At the GGA-PBEsol level, orthorhombic Ca3MgSO3 [Amm2] (remark: doubtful: the cell and its end members may not have kept one structure) shows a Ca3MgO4–Ca3MgS4 mixing energy (Cmmm endmembers as reference) of 128.0 meV/atom.

According to r²SCAN, orthorhombic Ca3MgS3O [Amm2] (remark: doubtful: the cell and its end members may not have kept one structure) has a Ca3MgO4–Ca3MgS4 mixing energy (Cmmm endmembers as reference) of 64.97 meV/atom.